{"formula": "orthorhombic AlIn2ScN4", "sg": "Cmmm", "xc": "DFT-PBEsol", "remark": "doubtful", "static dielectric constant": 82}
{"formula": "Na2BeGeSe3S", "sg": "P1", "xc": "DFT-r2SCAN", "static dielectric constant": 9}